- Sr$_{2}$ZrSnO$_{6}$ (No. 83), ε$_{biax}$ = +1% in the (001) plane: AM05 directional harmonic mean hole mass ⟨1/m$_{h}$*⟩⁻¹ 1.157 m0
- Ba$_{2}$ZrPbO$_{6}$ (No. 123): AM05 (remark: doubtful: the gap is so narrow that the bands may be inverted) directional harmonic mean hole mass ⟨1/m$_{h}$*⟩⁻¹ 1.341 m0
- ScAu$_{2}$FeO$_{4}$ (No. 12): r²SCAN (remark: doubtful) directional harmonic mean hole mass ⟨1/m$_{h}$*⟩⁻¹ 0.658 m0
- AlB$_{3}$N$_{3}$P (No. 8), ε$_{biax}$ = +2% in the (001) plane: GGA-PBEsol (remark: doubtful) directional harmonic mean hole mass ⟨1/m$_{h}$*⟩⁻¹ 0.412 m0
- Al$_{3}$As$_{2}$Sb (No. 156), ε$_{biax}$ = -0.5% in the (0001) plane: WC directional harmonic mean hole mass ⟨1/m$_{h}$*⟩⁻¹ 0.311 m0
- B$_{2}$AlAs$_{3}$ (No. 44): AM05 directional harmonic mean hole mass ⟨1/m$_{h}$*⟩⁻¹ 0.243 m0
- monoclinic Ta₂ScLaO₈ (P2): r²SCAN (remark: doubtful) directional harmonic mean hole mass ⟨1/m$_{h}$*⟩⁻¹ 2.916 m0
- Zn$_{3}$S$_{2}$Se (No. 156), external pressure of 6 GPa: PBE+D3 directional harmonic mean hole mass ⟨1/m$_{h}$*⟩⁻¹ 0.331 m0
- strontium aluminum niobate (No. 123): LDA directional harmonic mean hole mass ⟨1/m$_{h}$*⟩⁻¹ 1.284 m0
- ordered W$_{0.5}$Mo$_{0.5}$S$_{0.25}$Se$_{1.75}$ (No. 8), ε$_{biax}$ = -1.5% in the (100) plane: PBE+D3(BJ) directional harmonic mean hole mass ⟨1/m$_{h}$*⟩⁻¹ 0.994 m0, E$_{strain}$ 6.625 meV/atom, avg. in-plane stress (+ = tension) -3.721 GPa
- Li$_{3}$VTe$_{3}$S (No. 160): GGA-PBEsol directional harmonic mean hole mass ⟨1/m$_{h}$*⟩⁻¹ 0.777 m0, G$_{VRH}$ 3.89 GPa, VRH-averaged elastic modulus E 10.27 GPa, c$_{11}$ 12.67 GPa, c$_{12}$ 5.39 GPa
- Ga$_{3}$YN$_{4}$ (No. 38): GGA-PBEsol directional harmonic mean hole mass ⟨1/m$_{h}$*⟩⁻¹ 1.317 m0
- MgPb$_{4}$S$_{3}$Se$_{2}$ (No. 8), strained +1.5% in shear between [001] and [010]: r²SCAN directional harmonic mean hole mass ⟨1/m$_{h}$*⟩⁻¹ 0.232 m0, E$_{strain}$ 0.701 meV/atom, shear stress 0.572 GPa
- Cu3NbS4 (P-43m), on the lattice of Cu3VS4: GGA-PBEsol directional harmonic mean hole mass ⟨1/m$_{h}$*⟩⁻¹ 0.703 m0
- Al$_{2}$ZrO$_{5}$ (No. 63), ε$_{biax}$ = +2% in the (001) plane: LAK directional harmonic mean hole mass ⟨1/m$_{h}$*⟩⁻¹ 1.148 m0
- Rb$_{2}$KAsF$_{6}$ (No. 225): optB88-vdW directional harmonic mean hole mass ⟨1/m$_{h}$*⟩⁻¹ 2.013 m0
- GeBiSbTe₄ (R3̄m, rhombohedral), +2% uniaxial strain along [1-100], other dimensions held: rVV10 directional harmonic mean hole mass ⟨1/m$_{h}$*⟩⁻¹ 0.096 m0, E$_{strain}$ 3.217 meV/atom, uniaxial stress (tension positive) 1.452 GPa
- ordered In$_{0.5}$GaAl$_{0.5}$O$_{3}$ (No. 8): optB88-vdW (remark: doubtful) directional harmonic mean hole mass ⟨1/m$_{h}$*⟩⁻¹ 4.849 m0
- titanium dioxide(B): GFN1-xTB (tight binding) (remark: doubtful) directional harmonic mean hole mass ⟨1/m$_{h}$*⟩⁻¹ 2.915 m0 [observed: TiO2 (anatase, I41/amd): hole mass = 0.8 m_e]
- cubic perovskite KTO, ε$_{biax}$ = -2% in the (001) plane: r²SCAN (remark: doubtful) directional harmonic mean hole mass ⟨1/m$_{h}$*⟩⁻¹ 1.436 m0
- PbSi3C4 (Pmm2): r2SCAN+D3(BJ) directional harmonic mean hole mass ⟨1/m$_{h}$*⟩⁻¹ 0.661 m0
- GeBi$_{3}$SbSe$_{7}$ (No. 156): r2SCAN+rVV10 directional harmonic mean hole mass ⟨1/m$_{h}$*⟩⁻¹ 0.201 m0
- GaBN2 (Aem2): vdW-DF-C09 (remark: doubtful) directional harmonic mean hole mass ⟨1/m$_{h}$*⟩⁻¹ 1.162 m0
- Ba$_{2}$ZrSnO$_{6}$ (No. 225), lattice parameters set to Ba$_{2}$TiSnO$_{6}$ values: GGA-PBE directional harmonic mean hole mass ⟨1/m$_{h}$*⟩⁻¹ 1.112 m0